Computed values

r²SCAN predicts that the C–C complex (C_O–C_O) in monoclinic hafnium(IV) oxide (charge 0, at a 4-fold site of O and a 3-fold site of O, C1 symmetry, atom: one of the defect's two C, with 1 C, 4 Hf and 1 O as neighbours) has an Einstein frequency along the stiffest axis (all other atoms fixed) of 958 cm-1, a middle principal Einstein frequency of the atom with the rest of the lattice held fixed of 759 cm-1 and a single-atom vibrational frequency in the softest direction with all other atoms frozen of 486 cm-1. r²SCAN predicts that the O–As complex (Oᵢ–As_Si) in α-quartz silicon(IV) oxide (#154) (charge 0, C1 symmetry, atom: the defect's O, with 1 As and 3 O as neighbours) has an Einstein frequency along the stiffest axis (all other atoms fixed) of 705 cm-1, a middle principal Einstein frequency of the atom with the rest of the lattice held fixed of 293 cm-1 and a single-atom vibrational frequency in the softest direction with all other atoms frozen of 179 cm-1. r²SCAN gives the O–Ge complex (Oᵢ–Ge_Si) in elemental silicon (charge 0, C1 but nearly Cs symmetry, atom: the defect's O, with 2 Si as neighbours) an Einstein frequency along the stiffest axis (all other atoms fixed) of 1039 cm-1, a middle principal Einstein frequency of the atom with the rest of the lattice held fixed of 167 cm-1 and a single-atom vibrational frequency in the softest direction with all other atoms frozen of 124 cm-1. r²SCAN predicts that the C–Al complex (C_Si–Al_Si) in 4H-carborundum (4H polytype, charge -1, C1 symmetry, atom: the defect's C, with 4 C as neighbours) has an Einstein frequency along the stiffest axis (all other atoms fixed) of 724 cm-1, a middle principal Einstein frequency of the atom with the rest of the lattice held fixed of 678 cm-1 and a single-atom vibrational frequency in the softest direction with all other atoms frozen of 671 cm-1. r²SCAN predicts that the H–B complex (Hᵢ–B_Si) in beta-trisilicon tetranitride (#176) (charge 0, C1 symmetry, atom: the defect's H, with 1 N as neighbours) has an Einstein frequency along the stiffest axis (all other atoms fixed) of 3413 cm-1, a middle principal Einstein frequency of the atom with the rest of the lattice held fixed of 1141 cm-1 and a single-atom vibrational frequency in the softest direction with all other atoms frozen of 520 cm-1.